Simulation summary

formula  case  method  remark  result
isolated GaN(0001) slab of 6 cation planes built from the P6_3mc wurtzite phase  3 H⁺ on the negative surface balanced by as many OH⁻ on the positive surface, adsorbed in a 35 Å² (2×2) cell  r2SCAN+rVV10  not checked against measurements  average bond length d_avg of N coordinated to 3 metal atoms at the surface with negative polarization charge 1.88 Å; average net Bader charge of N with 3 cation neighbors at the P− surface -1.60 e; d_avg(NH–cation) for 3-fold coordination at the negative polar surface 1.96 Å; mean Bader charge of μ_3-NH on the face at the negative end of the polarization -1.10 e
isolated AlN(112̄0) slab of 3 cation planes built from the P6_3mc wurtzite phase  clean slab  r2SCAN+rVV10  not checked against measurements  ⟨M–N⟩ bond length of 3-coordinated surface N atoms 1.82 Å; mean Bader charge of 3-coordinate nitrogen at the surface -2.34 e